DFT results

| Formula | System | Method | Remark | Result |
|---|---|---|---|---|
| Pt2Sn3 on AlP(001) | - | DFT-r2SCAN | - | areal energy density of the interface 0.87 J/m2 |
| monolayer MoTeS stacked on monolayer MoTe₂ | - | HSE06 with r²SCAN's spin-orbit shift | - | calculated energy gap of MoTe₂ 1.367 eV; calculated energy gap of MoTeS 1.490 eV |
| W on AlN(0001) | - | r²SCAN with HSE06 band edges | this method failed its lab check | φBn 2.79 eV; φBp 2.82 eV |
| a-Pr₀.₇Be₀.₃O₁.₃₅–InGaAs₂ interface | - | r²SCAN with hybrid band edges | a learned potential made the glass; this method failed its lab check; 4f levels left out | electron injection barrier 2.903 eV; hole injection barrier 2.051 eV |
| antimony impurity on the Si site at a graded Si(001)/SiO₂ interface | 1.69×10¹⁴ per cm² | DFT-HSE06 | a nearly equal site gives another shift; includes band bending; an idealized interface; this method failed its lab check | dopant-induced potential step at the SiO₂/Si interface (positive when SiO₂ bands rise relative to Si) -0.55 eV |
| CuAl(001)/monoclinic Ga₂O₃(100) | - | r²SCAN+rVV10 | this method failed a lab check: work of separation | interface separation energy 1.31 J/m2 |
| monolayer ZrSSe stacked on monolayer PtTe₂ | - | r²SCAN+rVV10 with HSE06 band edges | unreliable, as it has next to no gap; this method failed a lab check: barrier for holes | valence band offset Ev(PtTe₂) − Ev(ZrSSe) 1.403 eV |
| SrS(100)/MgO(100) | - | r²SCAN+rVV10 with HSE06 band edges | - | valence band offset Ev(SrS) − Ev(MgO) 0.89 eV; conduction band offset Ec(SrS) − Ec(MgO) -2.38 eV |
| Nb2Se on AlSb(001) | - | r²SCAN with HSE06 band edges | this method failed its lab check | φBn 0.95 eV; φBp 0.62 eV |
| La₂BiO₂(103)/Ta₂C(0001) | - | r²SCAN+rVV10 | - | interface separation energy 2.39 J/m2; closest atomic contact across the interface 2.13 Å; contact potential difference Φ(La₂BiO₂) − Φ(Ta₂C) -1.52 eV |
| Pt₃Sn(111) on ZnF₂(110) (rutile structure) | - | r²SCAN+rVV10 | this method failed a lab check: a work of adhesion's change between two substrates | work of interfacial separation per unit area 0.58 J/m2; adhesion work (no more than twice the surface energy of the metal) 0.58 J/m2; wetting angle 131 ° |
| V4As3 on β-Ga2O3(100) | - | DFT-r2SCAN | - | areal energy density of the interface 1.68 J/m2 |